Formula; Space group; Theory; Result
hexagonal Be3CaO4; No. 190; r2SCAN; formation energy from the elements -2.96 eV per atom
monoclinic SiPN3; No. 4; G₀W₀@r2SCAN; computed smallest vertical QP gap minus fundamental QP gap (G₀W₀ without e–h interaction) 0.11 eV